Computed values

Within r2SCAN, gadolinium silver silicide (GdAgSi) (P$\bar{6}$2m) is found to have a states at the Fermi level of 0.10 per eV per atom.
Within r2SCAN, hafnium manganese arsenide (HfMnAs) (P2$_1$/m) is found to have an electrons per atom (filled shells, As 4p) of 3.8 and a band centre from the Fermi level (filled shells, As 4p) of -4.99 eV.
LiBePO$_4$ (R3) was studied in r2SCAN, where its mean Bader charge (Li) equals 0.90 e, its mean Bader charge (Be) equals 1.78 e, its mean Bader charge (P) equals 3.91 e and its mean Bader charge (O) equals -1.65 e.
Y$_2$RuGa$_2$ intermetallic (C2/m) was studied in r2SCAN, where its formation energy equals -0.66 eV/atom.
Within r2SCAN, NbPd6Au5 (Cmmm) is found to have a mean Bader charge (Nb) of 1.62 e, a mean Bader charge (Pd) of -0.09 e and a mean Bader charge (Au) of -0.21 e.
Within r2SCAN, LaRh$_2$SbP (P4/nmm) is found to have a states at the Fermi level per eV per atom of its element (La 5d) of 0.49, a states at the Fermi level per eV per atom of its element (La 4f) of 0.080, a states at the Fermi level per eV per atom of its element (Rh 4d) of 0.48, a states at the Fermi level per eV per atom of its element (Sb 5s) of 0.010, a states at the Fermi level per eV per atom of its element (Sb 5p) of 0.33 and a states at the Fermi level per eV per atom of its element (P 3p) of 0.19.
Within r2SCAN, sodium cadmium plutonium oxide (NaCd$_2$PuO$_6$) (R3) is found to have a volume of 13.8 Å³/atom.
Within r2SCAN+U, Ce4Mn4O11 (Pm) is found to have a calculated band gap of 0.34 eV.
Y2Ni (Pnma) was studied in r2SCAN, where its absorption of a small sphere in water (400 to 700 nm) equals 17 μm²/μm³ and its absorption of a small sphere in water (700 to 1350 nm) equals 6.6 μm²/μm³.
Within r2SCAN, Li4PtTiO6 (C2) is found to have a formation energy of -2.17 eV/atom.
Within r2SCAN shifted to the HSE06 gap, Mg$_2$ScO$_2$(PO$_4$) (C2/c) is found to have a refractive index at 589 nm (at 3° from c) of 1.68, a refractive index at 589 nm (along b) of 1.70 and a refractive index at 589 nm (nearly perpendicular to the bc plane) of 1.78.
C$_6$H$_{15}$NO$_2$ (P$\bar{1}$) was studied in r2SCAN+rVV10, where its electron mass (at 26° from [1−1−1]) equals 1.1 m_e, its electron mass (at 5° from [111]) equals 1.8 m_e and its electron mass (at 16° from [01−1]) equals 11 m_e.
Within r2SCAN, SrMnAsF (P4/nmm) is found to have a shear modulus of 36.3 GPa, a Young's modulus of 90.0 GPa, a Poisson ratio of 0.24, a density of 5.06 g/cm³, a hydrostatic bulk modulus of 57.6 GPa and a universal anisotropy index of 0.28.
Within r2SCAN+rVV10, Tl$_2$Y$_2$Te$_3$S (P3m1) is found to have an electron mass (in the ab plane) of 0.44 m_e and an electron mass (along c) of 6.5 m_e.
Within r2SCAN, Pd$_3$Zn$_7$ intermetallic (C2/m) is found to have a mean Bader basin volume (Pd) of 17.4 Å³ and a mean Bader basin volume (Zn) of 12.5 Å³.
Within r2SCAN, TaPt4Be3 (P4/mmm) is found to have a calculated band gap of 0.00 eV.
Within r2SCAN, Y5PtSe4 (I4/mmm) is found to have a colour CIELAB (L*) of 61, a colour CIELAB (a*) of 6, a colour CIELAB (b*) of 19 and a colour CIELAB (C*) of 19.
Within r2SCAN, La$_2$Fe$_2$Si$_2$C (C2/m) is found to have a field gradient Vzz (La) of 3.29 ×10²¹ V/m², a field gradient's asymmetry (La) of 0.79, a quadrupole coupling size (La) of 16.4 MHz, a highest NQR line (La) of 3.27 MHz, a field gradient Vzz (Fe) of -2.92 ×10²¹ V/m² and a field gradient's asymmetry (Fe) of 0.47.
Li$_2$InSbI$_6$ (R$\bar{3}$) was studied in r2SCAN+rVV10, where its nearest neighbours (Li–I) equals 2.97 Å, its nearest neighbours (Sb–I) equals 3.02 Å and its nearest neighbours (In–I) equals 3.36 Å.
Li$_2$AuBi intermetallic (F$\bar{4}$3m) was studied in r2SCAN, where its reflectance (450 nm) equals 43 %, its reflectance (550 nm) equals 38 %, its reflectance (633 nm) equals 40 % and its reflectance (650 nm) equals 39 %.
MnSbSe (P2$_1$/c) was studied in HSE06, where its calculated band gap equals 0.00 eV.
CoGeS (P2$_1$/c) was studied in r2SCAN, where its shear modulus equals 103 GPa, its Young's modulus equals 247 GPa, its Poisson ratio equals 0.20, its density equals 6.34 g/cm³, its hydrostatic bulk modulus equals 138 GPa and its universal anisotropy index equals 0.50.
C$_{12}$H$_{12}$N$_6$O$_4$ (P$\bar{1}$) was studied in r2SCAN+rVV10, where its electron density of states mass equals 2.7 m_e, its effective density of conduction states at 300 K equals 1.1e+20 per cm³, its distance to the next conduction band equals 1.14 eV, its hole mass equals 12 m_e, its hole density of states mass equals 11 m_e and its effective density of valence states at 300 K equals 9.7e+20 per cm³.
BaMg$_2$Ga intermetallic (Cmcm) was studied in r2SCAN, where its reflectance (450 nm) equals 61 %, its reflectance (550 nm) equals 56 %, its reflectance (633 nm) equals 56 % and its reflectance (650 nm) equals 57 %.
Within r2SCAN, Y$_2$Ir$_3$Al$_9$ intermetallic (C2/c) is found to have a calculated band gap of 0.00 eV.
Within r2SCAN, technetium silicide (Tc$_5$Si$_3$) (I4/mcm) is found to have a volume of 13.3 Å³/atom.
Ag$_2$TiTeO$_6$ (R3) was studied in r2SCAN with spin–orbit coupling, where its r2SCAN gap with the coupling equals 1.27 eV.
Within r2SCAN+rVV10, sodium titanium chloride (Na$_3$TiCl$_7$) (Cm) is found to have a nearest neighbours (Ti–Cl) of 2.33 Å and a nearest neighbours (Na–Cl) of 2.59 Å.
Within r2SCAN, BaOsF6 (R-3) is found to have a mean spins with what they induce (Os) of 2 μB.
potassium iron molybdenum oxide (KFeMo$_2$O$_8$) (P$\bar{3}$m1) was studied in r2SCAN+U, where its mean electron effective mass equals 3.30 m_e.
EuHo2S4 (Pnma) was studied in r2SCAN, where its elastic constant (C11) equals 87.1 GPa, its elastic constant (C12) equals 35.6 GPa, its elastic constant (C13) equals 36.6 GPa, its elastic constant (C22) equals 137 GPa, its elastic constant (C23) equals 45.6 GPa and its elastic constant (C33) equals 128 GPa.
Sr2CuAu4Si3 (P-4m2) was studied in r2SCAN, where its unscreened plasma energy of free electrons equals 4.64 eV, its least unscreened plasma energy over polarisations equals 3.45 eV, its lowest plasmon equals 13.08 eV, its plasmonic quality −ε1/ε2 at 633 nm equals 0.10, its sunlight absorbed by an opaque piece equals 41 % and its daylight through a 10 nm film equals 29 %.